Simulation summary

With transition-state theory on optB88-vdW//r2SCAN+rVV10 (no better than guessing on published processes), we obtain for the initial uptake of Hf(NO3)4 with no inhibitor on clean Cu(111) vs. amorphous Al₂O₃ with 7.2 OH/nm² (p_precursor = 10 Pa) (remark: r2SCAN+rVV10 missed its lab check on sticking probabilities; first steps on ideal surfaces, not a film's selectivity; one patch of a glass that a learned potential made; the slab has a lower form; this approach missed its lab check on selectivity; uptake on Al2O3 may be too high; uptake on Cu(111) may be too high) a log10 of the Cu(111)/Al₂O₃ uptake rate ratio at 150 °C of 0.0, a log10 of the Cu(111)/Al₂O₃ uptake rate ratio at 250 °C of 0.0 and a log10 of the Cu(111)/Al₂O₃ uptake rate ratio at 350 °C of 0.0.